Computed values

CdSeO4·H2O (space group P2_1/c, no. 14); DFT (r2SCAN); largest phonon frequency in the Brillouin zone 3358 cm⁻¹; frequency of the uppermost LO branch as q → 0 3358 cm⁻¹; centroid of the phonon DOS 670 cm⁻¹; first-moment Debye temperature 1285 K; max. phononic bandgap width 1591 cm⁻¹; zero-point vibrational energy 124.6 meV/atom
Sr2CoMoO6 (space group C2/m, no. 12), Mo 3d5/2 photoelectron line; r2SCAN+U; binding energy with respect to the top of the valence band 231.31 eV
MgTi4(PO4)6 (space group R-3); DFT (r2SCAN); one-dimensional rms displacement of Mg atoms at 298 K 0.090 Å; one-dimensional rms displacement of Ti atoms at 298 K 0.066 Å; one-dimensional rms displacement of P atoms at 298 K 0.066 Å; one-dimensional rms displacement of O atoms at 298 K 0.097 Å
Sb2Se2S (space group R-3m, no. 166), electrons in the conduction band; HSE06+SOC; thermopower S with 1e+18 carriers/cm³ at 900 K -42 μV K⁻¹; thermopower S with 1e+19 carriers/cm³ at 900 K -184 μV K⁻¹; thermopower S with 1e+20 carriers/cm³ at 900 K -120 μV K⁻¹
BiNiRhO6 (space group P42nm); r2SCAN+U and PBEsol+U; high-frequency dielectric constant 16.8; vibrational part of the static dielectric constant 16.4; refr. index 4.09; birefringence δ 0.070; reflectance in the transparent region below the gap 0.369; electronic polarizability 20.7 Å³ per formula unit
Cu2BeGeTe4 (space group I-4, no. 82); HSE06+SOC; Seebeck tensor component S_aa at 300 K without doping -147 μV K⁻¹; Seebeck tensor component S_aa at 600 K without doping -93 μV K⁻¹; Seebeck tensor component S_aa at 900 K without doping -47 μV K⁻¹; Seebeck coefficient S_c of the undoped material at 300 K -148 μV K⁻¹; Seebeck coefficient S_c of the undoped material at 600 K -49 μV K⁻¹; Seebeck coefficient S_c of the undoped material at 900 K 6 μV K⁻¹
YNbPt2Sn2 (space group Pmn2_1, no. 31), hole transport; r2SCAN+SOC (remark: The undoped crystal's own electrons and holes change the coefficient by 10 μV/K or more up to 10¹⁸ per cm³ at 600 K and up to 10¹⁹ at 900 K, and the second set's often at heavier doping and lower temperature too. Those values, of which some even have their sign reversed, hang on the gap, and on giving electrons and holes the same relaxation time. HSE06 gives these bands a gap of 0.93 eV); thermopower S with 1e+18 carriers/cm³ at 300 K 554 μV K⁻¹; thermopower S with 1e+19 carriers/cm³ at 300 K 356 μV K⁻¹; thermopower S with 1e+20 carriers/cm³ at 300 K 164 μV K⁻¹; thermopower S with 1e+21 carriers/cm³ at 300 K 37 μV K⁻¹
Y6WO12 (space group R-3); DFT (r2SCAN); ε_s 22
CdCN3H6Br3 (space group C2/c); hybrid DFT (HSE06); high-frequency dielectric constant 3.02; refr. index 1.74; birefringence δ 0.126; reflectance in the transparent region below the gap 0.073; electronic polarizability 20.0 Å³ per formula unit
BaSr4Au2O8 (space group I4/mmm), at 600 K; DFT (r2SCAN); third-order anharmonic force in classically sampled thermal configurations as a percent of the harmonic force 24; four-phonon share of heat-carrying phonon scattering in per cent 19; coherence contribution to lattice thermal conductivity in percent 21
AgCuF5 (space group P-1, no. 2); DFT (r2SCAN) (remark: has imaginary modes); min. phonon freq. (imag. as negative) -25 cm⁻¹; largest phonon frequency in the Brillouin zone 612 cm⁻¹; frequency of the uppermost LO branch as q → 0 612 cm⁻¹
LaMnSbO6 (space group P312, no. 149), T/K = 600; r2SCAN+U; frequency ω at which the normalized cumulative κ_L of 100 nm grains reaches 50% 81 cm⁻¹; frequency ω at which the normalized cumulative κ_L of 100 nm grains reaches 90% 286 cm⁻¹
HfTa3C4 (space group Pm-3m, no. 221); DFT (r2SCAN) (remark: without LO-TO splitting); highest-frequency Γ mode without LO–TO splitting 655 cm⁻¹
BaPdSi3 (space group I4mm, no. 107); DFT (r2SCAN); one-dimensional rms displacement of Ba atoms at 0 K 0.036 Å; one-dimensional rms displacement of Pd atoms at 0 K 0.037 Å; one-dimensional rms displacement of Si atoms at 0 K 0.055 Å
monoclinic calcium pyroniobate, T/K = 600; DFT (r2SCAN); median mean free path of heat-carrying phonons 8.6 nm; median speed of heat-carrying phonons 3.2 km/s; median phonon scattering time for heat-carrying modes 2.2 ps
C6H6CaCl2N2O (space group Pc, no. 7), electrons in the conduction band; r2SCAN+SOC; thermopower S with 1e+18 carriers/cm³ at 900 K -724 μV K⁻¹; thermopower S with 1e+19 carriers/cm³ at 900 K -525 μV K⁻¹; thermopower S with 1e+20 carriers/cm³ at 900 K -327 μV K⁻¹; thermopower S with 1e+21 carriers/cm³ at 900 K -129 μV K⁻¹
BaCuScTe2Se (space group Cmcm, no. 63), T/K = 600; r2SCAN+rVV10; frequency ω at which the normalized cumulative κ_L of 100 nm grains reaches 50% 44 cm⁻¹; frequency ω at which the normalized cumulative κ_L of 100 nm grains reaches 90% 126 cm⁻¹
Ca3Al2Si2 (space group Immm, no. 71); DFT (r2SCAN); ω_p 2.6 eV; root-mean-square Fermi velocity 0.52 ×10⁶ m/s; N_↑(E_F) + N_↓(E_F) 0.24 per eV per atom; λ 0.25; transport electron-phonon coupling constant 0.26; median phonon energy weighted by α_tr²F(ω)/ω 21 meV
BaCuP (space group P6_3/mmc, no. 194); r2SCAN+SOC (remark: The undoped crystal's own electrons and holes change the coefficient by 10 μV/K or more up to 10²⁰ per cm³ at 300 K, up to 10²¹ at 600 K and up to 10²¹ at 900 K, and the second set's often at heavier doping and lower temperature too. Those values, of which some even have their sign reversed, hang on the overlap, and on giving electrons and holes the same relaxation time. r2SCAN can close a real gap. HSE06 gives these bands no gap); electrical conductivity per relaxation time σ/τ of the undoped material at 300 K 39 ×10¹⁸ per Ω m s; electrical conductivity per relaxation time σ/τ of the undoped material at 600 K 41 ×10¹⁸ per Ω m s; electrical conductivity per relaxation time σ/τ of the undoped material at 900 K 45 ×10¹⁸ per Ω m s
Ca2Ga2O5 (space group Ima2, no. 46), Ga 2p photoelectron line, reference: gallium, in space group 64; DFT (r2SCAN); binding energy with respect to the top of the valence band 1115.77 eV; core-level binding energy shift -0.63 eV; initial-state CLS -2.77 eV; final-state relaxation component of ΔBE 2.14 eV
Er3GaS6 (space group Cmc2_1, no. 36); DFT (r2SCAN); largest phonon frequency in the Brillouin zone 387 cm⁻¹; frequency of the uppermost LO branch as q → 0 387 cm⁻¹; centroid of the phonon DOS 198 cm⁻¹; first-moment Debye temperature 380 K; max. phononic bandgap width 9 cm⁻¹; zero-point vibrational energy 36.9 meV/atom
ordered AgSn0.5Ge0.5S2 (space group Pmn2_1, no. 31), electrons in the conduction band; HSE06+SOC; (S²σ/τ)_max at T = 300 K 18 ×10¹⁰ W/(m K² s); (S²σ/τ)_max at T = 600 K 48 ×10¹⁰ W/(m K² s); (S²σ/τ)_max at T = 900 K 68 ×10¹⁰ W/(m K² s)
Ba2FeS3 (space group Pnma, no. 62); r2SCAN+rVV10 (remark: without LO-TO splitting); highest-frequency Γ mode without LO–TO splitting 334 cm⁻¹
Sr4Al6O12Te sodalite, T/K = 300; DFT (r2SCAN); ω at 50% κ_ph accumulation 123 cm⁻¹; ω at 90% κ_ph accumulation 496 cm⁻¹